First-principles data

## intermetallic BaIn2 (Imma, #74)
DFT (r2SCAN) results
elastic shear modulus: 25 GPa
Young's modulus: 60 GPa

## NbS (P-6m2)
DFT (r2SCAN) results
elastic shear modulus: 106 GPa
Young's modulus: 269 GPa

## intermetallic HfMnAl (Amm2, #38)
DFT (r2SCAN) results
elastic shear modulus: 94 GPa
Young's modulus: 218 GPa

## chalcopyrite MgSiP2 (I-42d)
DFT (r2SCAN) results
elastic shear modulus: 38 GPa
Young's modulus: 98 GPa

## intermetallic Y3Ni3Ga8 (Cm, #8)
DFT (r2SCAN) results
elastic shear modulus: 51 GPa
Young's modulus: 131 GPa

## vanadomalayaite (CaVSiO5)
r2SCAN+U results
elastic shear modulus: 74 GPa
Young's modulus: 189 GPa

## Zr4CN3 (R-3m)
DFT (r2SCAN) results
elastic shear modulus: 166 GPa
Young's modulus: 408 GPa

## chalcopyrite AgGaSe2 (I-42d)
r2SCAN+rVV10 results
elastic shear modulus: 15 GPa
Young's modulus: 41 GPa

## BaCa2Ti2H14 (barium calcium titanium hydride) (I4/mmm, #139)
DFT (r2SCAN) results
elastic shear modulus: 41 GPa
Young's modulus: 99 GPa

## Ba2P2Se6 (P21/c)
DFT (r2SCAN) results
elastic shear modulus: 12 GPa
Young's modulus: 31 GPa

## intermetallic Ti5TaOs4 (R-3m, #166)
DFT (r2SCAN) results
elastic shear modulus: 101 GPa
Young's modulus: 266 GPa

## Rb3BS3 (P21/c)
r2SCAN+rVV10 results
elastic shear modulus: 9 GPa
Young's modulus: 22 GPa

## Mn6FeZnN2 (manganese iron zinc nitride) (P4/mmm, #123)
DFT (r2SCAN) results
elastic shear modulus: 86 GPa
Young's modulus: 213 GPa

## Cd2ZnSe2S (Cmc2_1, #36)
DFT (r2SCAN) results
elastic shear modulus: 20 GPa
Young's modulus: 53 GPa

## Ce3As2N2 (R-3m)
DFT (r2SCAN) results
elastic shear modulus: 47 GPa
Young's modulus: 122 GPa

## BaPtI6 (R-3)
DFT (r2SCAN) results
elastic shear modulus: 5 GPa
Young's modulus: 14 GPa